DFT results

crystal	symmetry	system	theory	remark	result
Al₃Co₄Ge	#47	-3% uniaxial strain along [001], other dimensions held	r2SCAN	-	calculated band gap 0.00 eV
GaCo₂Nb₂P	#122	-	SCAN	doubtful: it includes the strain energy of another functional's geometry	formation energy -0.64 eV per atom